r2SCAN+rVV10 gives a 5-layer stack of MoS2 in AbA BcB CaC AbA BaB stacking (sites labeled bottom to top, uppercase for anions and lowercase for cations) a Δz between the facing atomic planes of layers 1 and 2 (bottom layer = 1) of 3.100 Å, a Δz between the facing atomic planes of layers 2 and 3 (bottom layer = 1) of 3.091 Å, a Δz between the facing atomic planes of layers 3 and 4 (bottom layer = 1) of 3.091 Å and a Δz between the facing atomic planes of layers 4 and 5 (bottom layer = 1) of 3.118 Å.

r2SCAN+rVV10 gives a stack of MoSe2, MoSe2 and WSe2 (bottom to top) in AbA CaC BcB stacking (stacking listed bottom to top, anions in uppercase, layers strained to a common in-plane lattice constant) (remark: not checked against measurements) a Δz between the facing atomic planes of layers 1 and 2 (bottom layer = 1) of 3.249 Å and a Δz between the facing atomic planes of layers 2 and 3 (bottom layer = 1) of 3.259 Å.

r2SCAN+rVV10 gives a 5-layer stack of WS2 in AbA BaB AcA BaB AbA stacking (sites lettered from the bottom, anions in capitals) a Δz between the facing atomic planes of layers 1 and 2 (bottom layer = 1) of 3.135 Å, a Δz between the facing atomic planes of layers 2 and 3 (bottom layer = 1) of 3.118 Å, a Δz between the facing atomic planes of layers 3 and 4 (bottom layer = 1) of 3.118 Å and a Δz between the facing atomic planes of layers 4 and 5 (bottom layer = 1) of 3.135 Å.

rev-vdW-DF2 gives a 4-layer stack of BN in Ab Bc Cb Bc stacking (sites labeled bottom to top, uppercase for anions and lowercase for cations) (remark: not checked against measurements) a Δz between the facing atomic planes of layers 1 and 2 (bottom layer = 1) of 3.273 Å, a Δz between the facing atomic planes of layers 2 and 3 (bottom layer = 1) of 3.276 Å and a Δz between the facing atomic planes of layers 3 and 4 (bottom layer = 1) of 3.284 Å.

r2SCAN+rVV10 gives a 3-layer stack of H-MoTe2 in AbA BcB CbC stacking (sites labeled bottom to top, uppercase for anions and lowercase for cations) a Δz between the facing atomic planes of layers 1 and 2 (bottom layer = 1) of 3.569 Å and a Δz between the facing atomic planes of layers 2 and 3 (bottom layer = 1) of 3.527 Å.

DFT (LDA) gives 5-layer WSe2 with AbA BcB AbA BaB AbA stacking (sites labeled bottom to top, uppercase for anions and lowercase for cations) (remark: not checked against measurements) a Δz between the facing atomic planes of layers 1 and 2 (bottom layer = 1) of 3.081 Å, a Δz between the facing atomic planes of layers 2 and 3 (bottom layer = 1) of 3.090 Å, a Δz between the facing atomic planes of layers 3 and 4 (bottom layer = 1) of 3.074 Å and a Δz between the facing atomic planes of layers 4 and 5 (bottom layer = 1) of 3.066 Å.

DFT (LDA) gives multilayer MoSe2 with 5 layers in AbA–BcB–CaC–AbA–BcB registry (sites labeled bottom to top, uppercase for anions and lowercase for cations) (remark: not checked against measurements) a Δz between the facing atomic planes of layers 1 and 2 (bottom layer = 1) of 3.039 Å, a Δz between the facing atomic planes of layers 2 and 3 (bottom layer = 1) of 3.047 Å, a Δz between the facing atomic planes of layers 3 and 4 (bottom layer = 1) of 3.046 Å and a Δz between the facing atomic planes of layers 4 and 5 (bottom layer = 1) of 3.039 Å.